Calculated properties

We ran PBEsol ΔSCF on r²SCAN+rVV10 geometries on a surface Mo atom (bonded to 10 Mo, and to N of the adsorbate; 0.1 Å above the adsorbate-free surface's top heavy atom) beside the adsorbed product of the step NH3 → NH2* + H* (NH3 dissociates at a bond to H) on bare Mo(110) surface (surface concentration Γ = 0.89 nm⁻²) (remark: the product may have lower forms) and found that its EB(Mo 3d5/2) (EF = 0, calibrated to one experimental line) is 227.81 eV and its Mo 3d5/2 binding energy shift relative to the substrate peak is -0.09 eV.